| Crystal | Space group | Case | Method | Remark | Result |
|---|---|---|---|---|---|
| copper dialuminide | I4/mcm, no. 140 | Ta impurity, rich conditions defined by equilibrium with the elemental solids or by vacancy formation energies falling to zero, other intermetallic or compound phases disregarded | r²SCAN | this method missed its lab check | equilibrium activation energy of diffusion by Al vacancies, from its most stable site (Cu-rich) 1.99 eV; equilibrium activation energy of diffusion by Al vacancies, from its most stable site (Al-rich) 2.23 eV |
| Al3Sc | Pm-3m | dissolved Ga, rich limits set by the pure elements or spontaneous vacancies, ignoring other compounds | r²SCAN | this method missed its lab check | equilibrium activation energy of diffusion by Al vacancies, from its most stable site (Al-rich) 2.55 eV; equilibrium activation energy of diffusion by Al vacancies, from its most stable site (Sc-rich) 1.89 eV |
| titanium trialuminide | I4/mmm, no. 139 | Zr impurity, rich conditions defined by equilibrium with the elemental solids or by vacancy formation energies falling to zero, other intermetallic or compound phases disregarded | optB86b-vdW on r2SCAN geometries | the same calculation in r2SCAN missed its lab check; this route is in doubt | equilibrium activation energy of diffusion by Al vacancies, from its most stable site (Ti-rich) 2.86 eV; equilibrium activation energy of diffusion by Al vacancies, from its most stable site (Al-rich) 5.55 eV |
| ruthenium aluminide | Pm-3m, no. 221 | Pd impurity, rich conditions defined by equilibrium with the elemental solids or by vacancy formation energies falling to zero, other intermetallic or compound phases disregarded | optB86b-vdW on r2SCAN geometries | the same calculation in r2SCAN missed its lab check; this route is in doubt | equilibrium activation energy of diffusion by Al vacancies, from its most stable site (Ru-rich) 7.10 eV; equilibrium activation energy of diffusion by Al vacancies, from its most stable site (Al-rich) 10.87 eV |
| NiAl | Pm-3m | dissolved Rh, rich limits set by the pure elements or spontaneous vacancies, ignoring other compounds | r²SCAN | this method missed its lab check; this route is in doubt | equilibrium activation energy of diffusion by Al vacancies, from its most stable site (Ni-rich) 3.64 eV; equilibrium activation energy of diffusion by Al vacancies, from its most stable site (Al-rich) 6.81 eV |